First-principles data

tantalum antimonide (Ta3Sb2) (R-3m) by r2SCAN -> magnetization M 0.00 μB per atom
radium lead fluoride (RaPbF6) (R-3) by r2SCAN -> magnetization M 0.00 μB per atom
yttrium copper sulfide (YCuS2) (P21/c) by an optimally tuned hybrid with spin-orbit coupling -> calculated bandgap energy 2.51 eV
lithium cerium nitride (Li2CeN2) (P-3m1), temperature: 300 by r2SCAN -> largest eigenvalue of κ_lat (r2SCAN, phonon BTE, T = 300 K) 8.38 W m⁻¹ K⁻¹, isotopically pure average lattice thermal conductivity at 300 K (r2SCAN, BTE) 7.47 W m⁻¹ K⁻¹, four-phonon contribution to the total scattering rate of heat-carrying phonons at 300 K (BTE, r2SCAN) 9 %, κ-weighted median phonon MFP (r2SCAN, BTE, 300 K) 31.2 nm
vanadium molybdenum oxide (V4MoO13) (P1), no spin by r2SCAN -> calculated bandgap energy 1.61 eV
sodium zirconium oxide (C2/c) by r2SCAN+rVV10 -> calculated minimum direct band gap 5.14 eV
sodium platinum hydride (Na4PtH4) (I4/m) by r2SCAN+rVV10 -> calculated bandgap energy 0.00 eV
magnesium vanadium nitride (Mg2VN3) (Cc) by PBEsol, harmonic -> PBEsol frequency of the lowest zone-center optical mode (imaginary given as negative) 155 cm^-1, ω_max(Γ) (PBEsol, no NAC) 835 cm^-1, lowest phonon frequency at cell-doubling q-points (PBEsol, negative if imaginary) 112 cm^-1, most negative phonon frequency (PBEsol, 0 if no imaginary modes) 0 cm^-1, maximum phonon frequency (PBEsol) 892 cm^-1, PBEsol mean phonon frequency ⟨ω⟩ 427 cm^-1